PET-MAD-S 1.6 (machine-learned potential) predicts that InGaBP3 in Cm has a shear modulus (Hill average) of 58.80 GPa, a Young's modulus (Hill average) of 145.3 GPa, a Poisson's ratio (Hill average) of 0.236, a Vickers hardness (empirical estimate) of 8.879 GPa, a longitudinal speed of sound in a polycrystal of 6.280 km/s and a transverse speed of sound in a polycrystal of 3.692 km/s.

PET-OMat-S (machine-learned potential) predicts that ScTiCu4Al2 in P4/mmm has a shear modulus (Hill average) of 53.13 GPa, a Young's modulus (Hill average) of 138.7 GPa, an elastic constant C11 of 211.6 GPa, an elastic constant C12 of 43.41 GPa, an elastic constant C13 of 99.61 GPa and an elastic constant C33 of 158.2 GPa.

HSE06+D3(BJ) predicts that ZrPt2S5Se in P3m1 has a shear modulus (Hill average) of 42.47 GPa, a Young's modulus (Hill average) of 102.2 GPa, an elastic constant C11 of 199.0 GPa, an elastic constant C12 of 50.54 GPa, an elastic constant C13 of 23.60 GPa and an elastic constant C33 of 48.56 GPa.

SevenNet-0 (machine-learned potential) predicts that CdMg3S3Se in R3m has a shear modulus (Hill average) of 18.20 GPa, a Young's modulus (Hill average) of 48.87 GPa, an elastic constant C11 of 80.61 GPa, an elastic constant C12 of 38.57 GPa, an elastic constant C13 of 33.95 GPa and an elastic constant C33 of 91.78 GPa.

PET-OMAD-S (machine-learned potential) predicts that MgBePb2As4 in I-4 has a shear modulus (Hill average) of 19.82 GPa, a Young's modulus (Hill average) of 52.40 GPa, an elastic constant C11 of 63.36 GPa, an elastic constant C12 of 40.22 GPa, an elastic constant C13 of 40.98 GPa and an elastic constant C33 of 71.58 GPa.

PET-OMat-S (machine-learned potential) gives ordered Sn0.75Si0.25O2 in Immm a shear modulus (Hill average) of 88.41 GPa, a Young's modulus (Hill average) of 228.2 GPa, a Poisson's ratio (Hill average) of 0.290, a longitudinal speed of sound in a polycrystal of 6.949 km/s, a transverse speed of sound in a polycrystal of 3.776 km/s and an elastic Debye temperature of 556.8 K.

PET-OMAD-S (machine-learned potential) gives La2CaSnO6 in R-3 a shear modulus (Hill average) of 58.41 GPa, a Young's modulus (Hill average) of 150.1 GPa, an elastic constant C11 of 220.9 GPa, an elastic constant C12 of 96.69 GPa, an elastic constant C13 of 64.26 GPa and an elastic constant C33 of 171.0 GPa.

DFT-HSE06 gives CuIn3N2S2 in P-4m2 a shear modulus (Hill average) of 38.26 GPa, a Young's modulus (Hill average) of 101.7 GPa, an elastic constant C11 of 167.8 GPa, an elastic constant C12 of 51.48 GPa, an elastic constant C13 of 83.64 GPa and an elastic constant C33 of 123.5 GPa.

PET-MAD-S 1.6 (machine-learned potential) gives NaCd2GaS4 in I-42m a shear modulus (Hill average) of 14.66 GPa, a Young's modulus (Hill average) of 40.01 GPa, an elastic constant C11 of 74.39 GPa, an elastic constant C12 of 43.29 GPa, an elastic constant C13 of 45.08 GPa and an elastic constant C33 of 47.70 GPa.

SevenNet-l3i5 (machine-learned potential) gives AlLa2 in C2/c (remark: doubtful: it relaxed to a cell whose proportions differ from the given one's by over 8%) a shear modulus (Hill average) of 10.06 GPa, a Young's modulus (Hill average) of 27.97 GPa, a Poisson's ratio (Hill average) of 0.391, a longitudinal speed of sound in a polycrystal of 3.127 km/s, a transverse speed of sound in a polycrystal of 1.323 km/s and an elastic Debye temperature of 144.3 K.

MACE-MPA-0 (machine-learned potential) gives Zn2In3 in P-3m1 (remark: doubtful: it relaxed to a cell whose proportions differ from the given one's by over 8%) a shear modulus (Hill average) of 2.51 GPa, a Young's modulus (Hill average) of 7.35 GPa, an elastic constant C11 of 41.87 GPa, an elastic constant C12 of 36.07 GPa, an elastic constant C13 of 32.88 GPa and an elastic constant C33 of 41.26 GPa.

DFT-PBEsol gives InGaAlSb3 in Cm a shear modulus (Hill average) of 26.45 GPa, a Young's modulus (Hill average) of 67.30 GPa, a Poisson's ratio (Hill average) of 0.272, a Vickers hardness (empirical estimate) of 3.994 GPa and a longitudinal speed of sound in a polycrystal of 4.032 km/s.

PET-OMat-S (machine-learned potential) gives CoCuSn4 in P4/mmm a shear modulus (Hill average) of 23.56 GPa, a Young's modulus (Hill average) of 62.79 GPa, an elastic constant C11 of 91.97 GPa, an elastic constant C12 of 60.05 GPa, an elastic constant C13 of 39.52 GPa and an elastic constant C33 of 101.1 GPa.

PET-MAD-S 1.6 (machine-learned potential) gives Rb2MgCdF6 in Fm-3m a shear modulus (Hill average) of 33.19 GPa, a Young's modulus (Hill average) of 85.65 GPa, an elastic constant C11 of 123.5 GPa, an elastic constant C12 of 40.44 GPa, an elastic constant C44 of 28.56 GPa and a Poisson's ratio (Hill average) of 0.290.

PET-OMat-S (machine-learned potential) predicts that Ti2IrNi3 in R-3m has a shear modulus (Hill average) of 95.30 GPa, a Young's modulus (Hill average) of 247.7 GPa, an elastic constant C11 of 332.3 GPa, an elastic constant C12 of 140.6 GPa, an elastic constant C13 of 137.0 GPa and an elastic constant C33 of 357.9 GPa.

MACE-MPA-0 (machine-learned potential) gives In4GaAs4P in Imm2 a shear modulus (Hill average) of 23.86 GPa, a Young's modulus (Hill average) of 62.66 GPa, a highest zone-centre vibration of the computed cell of 302.9 cm⁻¹, an energy of mixing from Ga5As4P and In5As4P in the Imm2 structure of 14.02 meV/atom, a Poisson's ratio (Hill average) of 0.313 and a Vickers hardness (empirical estimate) of 3.603 GPa.